Computed values

GGA-PBEsol run on rhombohedral AlNi (No. 166) finished: electron-phonon resistivity at 300 K = 5 μΩ·cm [experiment: AlNi (cubic, Pm-3m): resistivity = 22 μΩ cm]
GGA-PBEsol run on α-Ta, +1% biaxial strain in the (001) plane, other dimensions held finished: electron-phonon resistivity at 300 K = 13 μΩ·cm [experiment: unstrained Ta (bcc, Im-3m): resistivity = 13 μΩ cm (298 K)]
GGA-PBEsol run on B2 AlCo finished: electron-phonon resistivity at 300 K = 4 μΩ·cm [experiment: resistivity = 16.6 μΩ cm]
GGA-PBEsol run on TaNbC (P3m1) finished: electron-phonon resistivity at 300 K = 21 μΩ·cm
r²SCAN run on hexagonal close-packed Y finished: electron-phonon resistivity at 300 K = 61 μΩ·cm [experiment: resistivity = 59.6 μΩ cm (hcp, 298 K)]
r²SCAN run on fcc Ir (Fm-3m), at 2.5 GPa finished: electron-phonon resistivity at 300 K = 5 μΩ·cm [experiment: Ir (A1 (fcc), Fm-3m) at ambient pressure: resistivity = 4.93 μΩ cm (273 K)]
GGA-PBEsol run on tetragonal CdTi2 (No. 139), +0.8% biaxial strain in the (001) plane finished: electron-phonon resistivity at 300 K = 40 μΩ·cm
GGA-PBEsol run on FeB-type SiTi finished: electron-phonon resistivity at 300 K = 19 μΩ·cm [experiment: resistivity = 63 μΩ cm (orthorhombic)]
GGA-PBEsol run on tetragonal H2Li2Pd (No. 139) finished: electron-phonon resistivity at 300 K = 11 μΩ·cm
r²SCAN run on C15 LaPt2 (Fd-3m) finished: electron-phonon resistivity at 300 K = 27 μΩ·cm
GGA-PBEsol run on tetragonal AgZr (No. 129), on the lattice of TiAg finished: electron-phonon resistivity at 300 K = 14 μΩ·cm
r²SCAN run on NbRuSi (F-43m), on the lattice of VRuSi (remark: doubtful) finished: electron-phonon resistivity at 300 K = 61 μΩ·cm